Dy₆H in P3̄1m, #162 was studied in r²SCAN (remark: 4f levels left out), where its theoretical bandgap energy equals 0.00 eV.